Simulation summary

With binary-encounter-Bethe (BEB) theory on Hartree-Fock orbitals with an ωB97M-V threshold, we obtain for gaseous InMe2(OH2) (name: aquadimethylindium) (remark: not checked against measurements) a k<sub>ion</sub> (Maxwellian electrons, k<sub>BT</sub> = 2 eV) of 1.1e-15 m³/s, a k<sub>ion</sub> (Maxwellian electrons, k<sub>BT</sub> = 3 eV) of 5.4e-15 m³/s, a k<sub>ion</sub> (Maxwellian electrons, k<sub>BT</sub> = 5 eV) of 2.4e-14 m³/s and a k<sub>ion</sub> (Maxwellian electrons, k<sub>BT</sub> = 10 eV) of 1e-13 m³/s.